Simulation summary

With ωB97M-V/C-PCM//B3LYP-D4, we obtain for Y–O bond cleavage in YF2(H2O)-OY(OH)2(H2O) (a cluster model of Y2O3) by HF in aqueous solution (3 further explicit waters, etchant at 1 mol/L, an alternative to the lowest path found, a path on which the metal first binds the new group) (remark: this method missed its lab check; the metal has fewer neighbors than in many solids, so may react far more easily than its film; the metal may hold too few waters; ωB97M-V's barriers on metals are below measured ones; forms with a further bridge, which can be much lower, were left out) a ΔG‡(25 °C, largest rise from reactants or any earlier minimum) of 79.8 kJ mol⁻¹.
With PBE0-D3(BJ)/SMD//B3LYP-D4, we obtain for the aqueous cleavage of the Si-N bond of Si(NHSiH3)2F-NHSiH3 (a cluster model of silicon nitride) by HCl (3 further explicit waters, etchant at 1 mol/L, its parts already together, an alternative to the lowest path found, associative path) (remark: this method missed its lab check; ωB97M-V's Si-N barriers are far below those from measured etch rates) a ΔG‡(25 °C, largest rise from reactants or any earlier minimum) of 57.4 kJ mol⁻¹.
With LC-ωPBE-D3(BJ)/SMD//B3LYP-D4, we obtain for Si cluster model SiH2(OH)-Si(SiH3)3 undergoing Si-Si oxidation by aqueous peroxyacetic acid (3 further explicit waters, etchant at 1 mol/L, an alternative to the lowest path found, multistep oxidation) (remark: this method missed its lab check) a ΔG‡(25 °C, largest rise from reactants or any earlier minimum) of 99.6 kJ mol⁻¹.
Calculations on the aqueous cleavage of the Si-O bond of Si(CH3)3-OSi(OH)3 (a cluster model of a silylated oxide or low-k film) by acid hydrolysis with H3O⁺ (3 further explicit waters, etchant at 1 mol/L, direct path with no adduct) with r2SCAN-D4/SMD//B3LYP-D4 (remark: this method missed its lab check; probably too high, as the hydronium must stay beside the bond) yield a ΔG‡(25 °C, largest rise from reactants or any earlier minimum) of 97.8 kJ mol⁻¹ and a log10(k_Eyring/s⁻¹) per bond at 25 °C with 1 mol/L etchant of -4.3.
Calculations on the aqueous cleavage of the Ti-N bond of Ti(NH2)3-NHTi(NH2)3 (a cluster model of a nitrogen-rich nitride of Ti) by acid hydrolysis with H3O⁺ (3 further explicit waters, etchant at 1 mol/L, hydrolysis) with PBE0-D3(BJ)/SMD//B3LYP-D4 (remark: this method missed its lab check; the metal has fewer neighbors than in many solids, so may react far more easily than its film; the metal may hold too few waters; ωB97M-V's barriers on metals are below measured ones; forms with a further bridge, which can be much lower, were left out) yield a ΔG‡(25 °C, largest rise from reactants or any earlier minimum) of 43.6 kJ mol⁻¹ and a log10(k_Eyring/s⁻¹) per bond at 25 °C with 1 mol/L etchant of 5.2.
With ωB97M-V/C-PCM//B3LYP-D4, we obtain for aqueous-phase In–As bond scission in the InAs cluster model In(OH)2(H2O)-AsH2 by CH3COOH (3 further explicit waters, etchant at 1 mol/L, a path on which the metal first binds the new group) (remark: this method missed its lab check; the metal has fewer neighbors than in many solids, so may react far more easily than its film; the metal may hold too few waters; ωB97M-V's barriers on metals are below measured ones) a maximum Gibbs energy rise from the reactants or any on- or off-path minimum to a later transition state at 25 °C of 113.9 kJ mol⁻¹ and a log10(k_Eyring/s⁻¹) per bond at 25 °C with 1 mol/L etchant of -7.2.
Calculations on the wet-etch step in which aqueous HF cleaves the Ge-H bond of SiGe (modeled as the cluster GeH(SiH3)(OH)-H) (3 further explicit waters, etchant at 1 mol/L, associative path) with DLPNO-CCSD(T)/CBS//B3LYP-D4 plus ωB97M-V/SMD solvation (remark: this method missed its lab check; ωB97M-V's barriers for Ge and SiGe are far above those from measured etch rates) yield a ΔG‡(25 °C, largest rise from reactants or any earlier minimum) of 147.9 kJ mol⁻¹ and a log10(k_Eyring/s⁻¹) per bond at 25 °C with 1 mol/L etchant of -13.1.
Calculations on the aqueous reaction between the OH⁻ anion and Si(OH)F2-F that breaks the Si–F bond (3 further explicit waters, etchant at 1 mol/L, associative path) with PBE0-D3(BJ)/SMD//B3LYP-D4 (remark: this method missed its lab check) yield a ΔG‡(25 °C, largest rise from reactants or any earlier minimum) of 46.8 kJ mol⁻¹ and a log10(k_Eyring/s⁻¹) per bond at 25 °C with 1 mol/L etchant of 4.6.
With ωB97M-V/SMD//B3LYP-D4, we obtain for aqueous-phase Si–N bond cleavage by H2O, aided by H3PO4, in the SiO_xN_y model cluster Si(OSiH3)2(OH)-NHSiH3 (3 further explicit waters, etchant at 1 mol/L, associative path) (remark: this method missed its lab check; ωB97M-V's Si-N barriers are far below those from measured etch rates) a ΔG‡(25 °C, largest rise from reactants or any earlier minimum) of 58.1 kJ mol⁻¹, a log10(k_Eyring/s⁻¹) per bond at 25 °C with 1 mol/L etchant of 2.6 and an Eyring log(k2/M⁻¹ s⁻¹) per bond at 25 °C and infinite dilution of 2.6.
Calculations on the Ge(GeH3)(OH)2-GeH3 + HF reaction in water (Ge-Ge cleavage, Ge cluster model) (3 further explicit waters, etchant at 1 mol/L, associative path) with r2SCAN-D4/SMD//B3LYP-D4 (remark: this method missed its lab check; ωB97M-V's barriers for Ge and SiGe are far above those from measured etch rates) yield a ΔG‡(25 °C, largest rise from reactants or any earlier minimum) of 120.7 kJ mol⁻¹ and a log10(k_Eyring/s⁻¹) per bond at 25 °C with 1 mol/L etchant of -8.3.
Calculations on the aqueous cleavage of the Hf-O bond of Hf(OH)3-OZr(OH)3 (a cluster model of doped or mixed HfO2) by F⁻ (3 further explicit waters, etchant at 1 mol/L, a path on which the metal first binds the new group) with LC-ωPBE-D3(BJ)/SMD//B3LYP-D4 (remark: this method missed its lab check; the metal has fewer neighbors than in many solids, so may react far more easily than its film; the metal may hold too few waters; ωB97M-V's barriers on metals are below measured ones; forms with a further bridge, which can be much lower, were left out) yield a ΔG‡(25 °C, largest rise from reactants or any earlier minimum) of 59.7 kJ mol⁻¹ and a log10(k_Eyring/s⁻¹) per bond at 25 °C with 1 mol/L etchant of 2.3.
With LC-ωPBE-D3(BJ)/SMD//B3LYP-D4, we obtain for Y–O bond cleavage in Y(OH)F(H2O)-OY(OH)2(H2O) (a cluster model of Y2O3) by HCl in aqueous solution (3 further explicit waters, etchant at 1 mol/L, its parts already together, an alternative to the lowest path found, a path on which the metal first binds the new group) (remark: this method missed its lab check; the metal has fewer neighbors than in many solids, so may react far more easily than its film; the metal may hold too few waters; ωB97M-V's barriers on metals are below measured ones; forms with a further bridge, which can be much lower, were left out) a ΔG‡(25 °C, largest rise from reactants or any earlier minimum) of 51.3 kJ mol⁻¹.
Calculations on the aqueous oxidation of the Si-Si bond of Si(OSiH3)(SiH3)(OH)-SiH3 (a cluster model of silicon with oxygen) by H2O2 (3 further explicit waters, etchant at 1 mol/L, multistep oxidation) with PBE0-D3(BJ)/SMD//B3LYP-D4 (remark: this method missed its lab check) yield a ΔG‡(25 °C, largest rise from reactants or any earlier minimum) of 83.7 kJ mol⁻¹ and a log10(k_Eyring/s⁻¹) per bond at 25 °C with 1 mol/L etchant of -1.9.
Calculations on the aqueous cleavage of the Zn-O bond of Zn(OH)(H2O)2-OZn(OH)(H2O)2 (a cluster model of an oxide of In, Ga, Zn or Sn, such as IGZO or ITO) by acid hydrolysis with H3O⁺ (3 further explicit waters, etchant at 1 mol/L, hydrolysis) with r2SCAN-D4/SMD//B3LYP-D4 (remark: this method missed its lab check; a structure keeps a stray imaginary mode; the metal has fewer neighbors than in many solids, so may react far more easily than its film; the metal may hold too few waters; ωB97M-V's barriers on metals are below measured ones; forms with a further bridge, which can be much lower, were left out) yield a ΔG‡(25 °C, largest rise from reactants or any earlier minimum) of 23.9 kJ mol⁻¹ and a log10(k_Eyring/s⁻¹) per bond at 25 °C with 1 mol/L etchant of 8.6.
Calculations on cleavage of the Si–C bond in Si(OH)3-CH3, a molecular model of low-k organosilicate glass, by aqueous HF (3 further explicit waters, etchant at 1 mol/L, associative path) with r2SCAN-D4/SMD//B3LYP-D4 (remark: this method missed its lab check) yield a ΔG‡(25 °C, largest rise from reactants or any earlier minimum) of 145.7 kJ mol⁻¹ and a log10(k_Eyring/s⁻¹) per bond at 25 °C with 1 mol/L etchant of -12.7.
Calculations on the aqueous cleavage of the B-N bond of B(OH)2-NHB(NH2)2 (a cluster model of boron nitride) by water (helped by H3PO4) (3 further explicit waters, etchant at 1 mol/L, an alternative to the lowest path found, associative path) with ωB97M-V/C-PCM//B3LYP-D4 (remark: this method missed its lab check) yield a ΔG‡(25 °C, largest rise from reactants or any earlier minimum) of 47.5 kJ mol⁻¹.